DFT results

Task: estimate the r2SCAN ΔSCF on r2SCAN+rVV10 geometries result for a surface Ir atom (bonded to 9 Ir, and to Zr of the adsorbate; level with the adsorbate-free surface's top heavy atom) beside intact adsorbed ZrCl4 on bare Ir(111) (coverage 0.98 per nm²) (remark: its lab check passed, but had no case like this).
Answer: Ir 4f7/2 BE (vs. E$_{F}$, one-point calibration to experiment) 60.43 eV, Ir 4f7/2 binding energy shift relative to the substrate peak -0.38 eV, initial-state contribution to the substrate-referenced iridium 4f7/2 binding-energy shift -0.57 eV and final-state relaxation term in BE(Ir 4f7/2) − BE(substrate Ir 4f7/2) 0.19 eV